DFT results

compound & symmetry & system & theory & remark & top zone-centre optical mode [cm^-1] \\
\hline
cubic TiCoPtAl & F-43m & - & GGA-PBEsol & without LO-TO splitting & 308 \\
orthorhombic BaMg$_5$Hg$_2$ & Immm & - & MACE-MPA-0 (machine-learned potential) & without LO-TO splitting & 239 \\
hexagonal SrCoSb & P6$_3$/mmc & - & SevenNet-0 (machine-learned potential) & without LO-TO splitting & 195 \\
rhombohedral In$_5$N$_4$Sb & R3m & - & MACE-MPA-0 (machine-learned potential) & without LO-TO splitting & 559 \\
Au4Hg3 & Immm & - & GGA-PBEsol & without LO-TO splitting & 119 \\
monoclinic SrMgBi$_4$O$_8$ & Cm & - & MACE-MPA-0+D3(BJ) (machine-learned potential) & without LO-TO splitting & 667 \\
tetragonal Cr$_4$MgGa & P4/nmm & - & GGA-PBEsol & not the ground state; doubtful; without LO-TO splitting & 354 \\
monoclinic C$_3$H$_3$IN$_2$O$_3$ & P2$_1$/m & P = 1.5 GPa & r2SCAN+D3(BJ) & without LO-TO splitting & 3214 \\
tetragonal CaIr$_2$Al$_7$ & I4/mmm & - & PET-OMat-S (machine-learned potential) & without LO-TO splitting & 351 \\
tetragonal MoIr$_5$Si$_4$ & P4/mmm & - & r²SCAN & without LO-TO splitting & 453 \\
CI2OS & P21/c & - & rVV10 & without LO-TO splitting & 1743 \\
orthorhombic MgSn$_2$Sb$_2$ & Cmc2$_1$ & - & PET-MAD-S 1.6 (machine-learned potential) & without LO-TO splitting & 211 \\